Calculated properties

When a 2D sheet of Ge₂BiSb₃Te₈ (Cm, no. 8) (1 ML) is calculated with rev-vdW-DF2 (remark: doubtful), the IP is 4.80 eV.

We ran PBE+D3(BJ) on a 2D sheet of Hf₃S₄Se₂ (Cm, no. 8) (number of layers: 2) and found that its IP is 5.84 eV.

We ran HSE06@PBE on the (110) surface of MgO (F-43m) (8.2 Å film) and found that its IP is 6.80 eV. Measurements on MgO (Fm-3m) find an ionisation energy of 6.7 eV (MIES).

When HgSO₄(100) (Pmn2₁, no. 31) (9.8 Å thin film) is calculated with LDA, the IP is 7.76 eV.

When zinc-blende InSb(110) (9.4 Å thin film) is calculated with PBE, the IP is 4.56 eV. As measured, it has an ionisation energy of 4.77 eV (single crystal, (110) face, 300 K, p-type, 5e14 cm-3, photoelectric emission).

When Sb₂STe₂(010) (C2/m, no. 12) (8.3 Å thin film) is calculated with revPBE+D3(BJ), the IP is 4.94 eV.

When the (001) surface of ScAlO3 perovskite (Pnma) (7.5 Å film) is calculated with MS2, the IP is 6.59 eV.

When the (110) surface of zinc-blende InP (F-43m) (6.3 Å film) is calculated with HSE06@PBE, the IP is 5.62 eV. Experiment gives the (110) surface of InP (F-43m) an ionisation energy of 5.69 eV (zincblende, (110) face, 300 K, photoemission).

When the (010) surface of Cd2HgSeTe2 (Imm2) (9.2 Å film) is calculated with r2SCAN, the IP is 5.49 eV.

When a sheet of BiSbTe3 is calculated with LDA, the IP is 5.45 eV.

When a sheet of Mo2Se3Te is calculated with LDA, the IP is 5.40 eV.

We ran RPBE on AgAlO₂(010) (Pna2₁, no. 33) (10.3 Å thin film) and found that its IP is 5.69 eV.

When In₂Ga₂AlSb₅(112̄0) (R3m, no. 160) (9.0 Å thin film) is calculated with revTPSS, the IP is 4.66 eV.

When a sheet of 3R-MoSSe (R3m) (4 layers) is calculated with LDA (remark: doubtful), the IP is 5.78 eV.

We ran PBEsol on SnS(010) (Pnma, no. 62) (4.0 Å thin film) and found that its IP is 5.17 eV. In the lab, SnS (Pnma) shows an ionisation energy of 4.71 eV (single crystal, 300 K, XPS).

We ran PW91 on the (110) surface of chalcopyrite AgAlS2 (I-42d) (9.9 Å film) and found that its IP is 6.15 eV.